Simulation summary

Q: What does r2SCAN+rVV10 give for amorphous Ge32In16Se52 (remark: a learned potential made the glass)?
A: The density ρ is 5.065 g cm⁻³, the Young's modulus E is 29.3 GPa, the mean coordination is 3.19, the bond length averaged over all bonds is 2.580 Å and the ΔE_form is -0.278 eV/atom.

Task: estimate the r²SCAN result for amorphous Ta45Si33Al22 oxide (remark: a learned potential made the glass).
Answer: energy of formation per atom -2.96 eV/atom

Task: estimate the r2SCAN with HSE06's shift result for amorphous Si-Y-B-O-N (cation ratio Si:Y:B = 45:35:20, N/(N+O) = 0.2) (remark: a learned potential made the glass).
Answer: calculated Tauc optical gap 5.38 eV and optical constant n at 633 nm 1.781

Task: estimate the r2SCAN with HSE06's shift result for amorphous Sb40As7S31Se22 (remark: a learned potential made the glass; this method failed a lab check: Tauc gap, between like materials).
Answer: calculated Tauc optical gap 1.31 eV

Task: estimate the r2SCAN+D3 result for amorphous Ge9Ga7Se46.2S37.8 (remark: a learned potential made the glass).
Answer: energy of formation per atom -0.114 eV/atom

Q: What does r²SCAN give for amorphous Ge–Te–Se–S (32 at.% Ge, 18 at.% Te, 12 at.% Se and 38 at.% S) (remark: a learned potential made the glass)?
A: The ε(0) is 9.50.

Q: What does r2SCAN+rVV10 give for amorphous Hf87Lu13 oxynitride with 50% N (remark: a learned potential made the glass)?
A: The density ρ is 9.953 g cm⁻³, the Young's modulus E is 154 GPa, the mean number of nearest neighbours around a cation is 5.77, the bond length averaged over all bonds is 2.150 Å and the ΔE_form is -2.69 eV/atom.

Task: estimate the r2SCAN+rVV10 result for amorphous C (mass density 3.254 g cm⁻³) (remark: a learned potential made the glass).
Answer: Young's modulus E 836 GPa, mean coordination 3.84, bond length averaged over all bonds 1.533 Å, ΔE_form 0.583 eV/atom and hydrostatic pressure 8.3 GPa

Task: estimate the r2SCAN with HSE06's shift result for amorphous Ge–Se–S (40 at.% Ge, 24 at.% Se and 36 at.% S) (remark: a learned potential made the glass).
Answer: optical constant n at 1550 nm 2.601

Task: estimate the r2SCAN+rVV10 result for amorphous Si48Al36Zr16 oxynitride with 50% N (remark: a learned potential made the glass).
Answer: density ρ 3.446 g cm⁻³, Young's modulus E 162 GPa, mean number of nearest neighbours around a cation 4.39, bond length averaged over all bonds 1.850 Å and ΔE_form -2.14 eV/atom

Task: estimate the r2SCAN with HSE06's shift result for amorphous Si0.5K0.28P0.16B0.06Ox (remark: a learned potential made the glass).
Answer: calculated Tauc optical gap 6.69 eV and optical constant n at 633 nm 1.479

Q: What does r2SCAN+rVV10 give for amorphous Si0.65La0.3B0.05Ox (remark: a learned potential made the glass)?
A: The density ρ is 3.733 g cm⁻³, the Young's modulus E is 64.3 GPa, the mean number of nearest neighbours around a cation is 4.83, the bond length averaged over all bonds is 1.997 Å and the ΔE_form is -3.20 eV/atom.

Task: estimate the r2SCAN+rVV10 result for amorphous ZnHfOx (Zn:Hf = 76:24) (remark: a learned potential made the glass).
Answer: density ρ 6.675 g cm⁻³, Young's modulus E 96.4 GPa, mean number of nearest neighbours around a cation 4.64, bond length averaged over all bonds 2.019 Å and ΔE_form -2.20 eV/atom

Task: estimate the r2SCAN+rVV10 result for amorphous Al-Si-Y-O-N (cation ratio Al:Si:Y = 45:30:25, N/(N+O) = 0.12) (remark: a learned potential made the glass).
Answer: density ρ 3.576 g cm⁻³, Young's modulus E 125 GPa, mean number of nearest neighbours around a cation 4.83, bond length averaged over all bonds 1.952 Å and ΔE_form -3.06 eV/atom

Q: What does r2SCAN+rVV10 give for amorphous TaLaOx (Ta:La = 86:14) (remark: a learned potential made the glass)?
A: The density ρ is 7.230 g cm⁻³, the Young's modulus E is 79.2 GPa, the mean number of nearest neighbours around a cation is 5.79, the bond length averaged over all bonds is 2.057 Å and the ΔE_form is -3.12 eV/atom.

Q: What does r2SCAN+rVV10 give for amorphous Ti0.71Bi0.19W0.1Ox (remark: a learned potential made the glass)?
A: The density ρ is 5.376 g cm⁻³, the Young's modulus E is 87.5 GPa, the mean number of nearest neighbours around a cation is 5.61, the bond length averaged over all bonds is 2.013 Å and the ΔE_form is -2.86 eV/atom.